Calculated properties

r2SCAN gives ordered Hg₀.₂₅Zn₀.₇₅Se₀.₅Te₀.₅ [Pmm2, orthorhombic] (-1% (001) biaxial strain) a longest Hg–X distance (X = first-shell neighbor) of 2.795 Å and a (001) out-of-plane strain of 1.195 %.
r2SCAN gives HgZn5S4Se2 [Cm] (+1% biaxial strain in the (001) plane) a longest Hg–X distance (X = first-shell neighbor) of 2.634 Å and a (001) out-of-plane strain of -0.638 %.
PBE gives ordered PbHgSe₀.₅Te₁.₅ [Cm, monoclinic] (uniaxial [010] strain of +2.4%) a longest Hg–X distance (X = first-shell neighbor) of 2.941 Å and a ⟨ε⊥⟩ of -0.779 %.
LDA gives ordered Hg₀.₅Cd₀.₅Se₀.₂₅S₀.₂₅Te₀.₅ [Pmm2, orthorhombic] a longest Hg–X distance (X = first-shell neighbor) of 2.772 Å.
r2SCAN gives ordered Cd₀.₂₅Hg₀.₂₅Zn₀.₅S [Cm, monoclinic] (under 3 GPa) a longest Hg–X distance (X = first-shell neighbor) of 2.521 Å and a volumetric strain of -4.105 %.